First-principles data

When the V_Ga[0] defect (site 2 of 3) in Ga3As2Sb (#115) (pure-element reservoirs, 24-atom supercell) is calculated with DFT (PBEsol), the E_f is 2.25 eV.

When the V_Cu[0] defect (site 2 of 3) in η2-AlCu (#12) (supercell of 30 atoms, under aluminum-rich conditions) is calculated with rev-vdW-DF2 (remark: doubtful: it includes the strain energy of another functional's geometry), the E_f is 0.22 eV.